Compound  Symmetry  Theory  Remark  Ratio of bulk modulus to shear modulus  Longitudinal wave speed cL [km s⁻¹]  Transverse speed of sound [km s⁻¹]  Average acoustic velocity [km s⁻¹]  θD [K]  Theoretical minimum κL [W/m-K]
Ni2RuSc3  P4/mmm, no. 123  r2SCAN  metallic, and in good metals electrons carry most of the heat  2.28  5.69  2.99  3.35  397  1.0
Mg7Sc6  R-3m, no. 166  r2SCAN  metallic, and in good metals electrons carry most of the heat  2.01  5.95  3.25  3.62  376  0.84
CaPt2Y  Pmn21, no. 31  r2SCAN  metallic, and in good metals electrons carry most of the heat  2.53  3.70  1.88  2.11  222  0.52
OZn2Zr3  P4132, no. 213  r2SCAN  metallic, and in good metals electrons carry most of the heat  1.84  5.67  3.18  3.54  417  1.0
ErTaO4  C2/c  r2SCAN  -  2.15  5.43  2.91  3.25  423  1.2
CuNb2Si2  C2/m, no. 12  r2SCAN  metallic, and in good metals electrons carry most of the heat  1.96  6.88  3.79  4.22  516  1.4
PtSc6Se5  C2/m, no. 12  r2SCAN  metallic, and in good metals electrons carry most of the heat  1.42  4.89  2.95  3.26  353  0.79
AsLaNiPdSb  P4/nmm, no. 129  r2SCAN  metallic, and in good metals electrons carry most of the heat  2.58  4.49  2.27  2.54  280  0.68
Al2CaTe4  Cccm, no. 66  r²SCAN+rVV10  -  1.87  3.41  1.91  2.12  200  0.40
Al4Y5  C2/m, no. 12  r2SCAN  metallic, and in good metals electrons carry most of the heat  1.63  5.31  3.08  3.42  343  0.72
Au2TiZn  Fm-3m, no. 225  r2SCAN  metallic, and in good metals electrons carry most of the heat  5.45  3.82  1.47  1.66  196  0.59
CuMg5Zn4  P4/mmm, no. 123  r2SCAN  metallic, and in good metals electrons carry most of the heat  2.42  4.64  2.40  2.68  311  0.80